According to r2SCAN+rVV10, O at the Se site of monolayer GeSe in its puckered, phosphorene-type phase (free-standing) (remark: a lower bound, as the guest's own compounds aren't counted; not checked against measurements) has a formation energy when neutral (Ge-rich, with O from O2 gas) of -1.66 eV and a formation energy when neutral (Se-rich, with O from O2 gas) of -1.49 eV.
At the harmonic transition-state theory on optB88-vdW//rev-vdW-DF2 level, the splitting of surface-bound HCl into chlorine and hydrogen adatoms on the (110) face of molybdenum precovered with 10.7 oxygen atoms per square nanometer (A = 1.12 nm²) (remark: the same calculation in rev-vdW-DF2 missed its lab check on clean surfaces' barriers; an adsorbed state may be short-lived; the layer has a lower arrangement that the search missed; the saddle is mainly another motion than the bond's breaking) shows a log10 of the forward rate constant in s⁻¹ (200 °C) of 9.6, a log10 of the forward rate constant in s⁻¹ (300 °C) of 10.1 and a log10 of the forward rate constant in s⁻¹ (400 °C) of 10.5.
According to ωB97M-V//PBE0-D3(BJ), the gas-phase reaction BCl2(NHEt) → BHCl2 + HN=CHMe (remark: not checked against measurements) has an activation enthalpy at 298 K (one step) of 240.0 kJ/mol, a Gibbs energy of activation at 298 K and 1 bar (one step) of 243 kJ/mol, a Gibbs energy of activation at 500 K and 1 bar (one step) of 244 kJ/mol and a Gibbs energy of activation at 700 K and 1 bar (one step) of 245 kJ/mol.
According to ωB97M-V without VV10//ωB97X-D3(BJ), gaseous Ta(NtBu)(NEt2)3 (name: (tert-butylimido)tris(diethylamido)tantalum (TBTDET)) has a dipole moment of 1.60 D.